crystal	symmetry	system	theory	remark	result
Au₂LaCa	Fm3̄m	-	WC	-	V/N 24.5 Å³ per atom
cobalt(II) telluride	P6₃/mmc	-	HSE06	without LO-TO splitting	top zone-centre optical mode 251 cm^-1
BAl2InN3P	Amm2	-	HSE12s	-	theoretical electronic band gap 1.08 eV
HgPtW	P4/nmm	lattice fixed to that of WPtAg	vdW-DF3-opt1	-	mean density of states in a window of roughly ±0.2 eV centred on EF 0.490 states/eV per atom
Al₄YSr	I4̄m2	-	SevenNet-0 (machine-learned potential)	-	C44 21.54 GPa; polycrystalline Poisson's ratio ν (Hill average) 0.345; longitudinal sound velocity vl (polycrystalline) 4.823 km s⁻¹; polycrystalline transverse sound velocity 2.349 km s⁻¹; elastic Debye temperature θD 269.6 K
Ga₆ZnIn	P4/mmm	-	PBEsol	-	E_f 0.05 eV per atom
Al₄Cu₃Ru	P4/mmm	-	HISS	-	frequency of the lowest Γ-point optical mode (negative values denote imaginary frequencies) 96.30 cm^-1
MgHg2ZnTe2S2	Fmm2	-	PET-OMat-S (machine-learned potential)	-	Hill-averaged shear modulus GH 16.40 GPa; Hill Young's modulus EH 43.67 GPa; frequency of the highest optical mode at Γ in the computed cell 289.5 cm^-1; MgHg₂ZnS₄–MgHg₂ZnTe₄ mixing energy (I4̄2m endmembers as reference) 37.80 meV per atom; polycrystalline Poisson's ratio ν (Hill average) 0.332; longitudinal sound velocity vl (polycrystalline) 3.347 km s⁻¹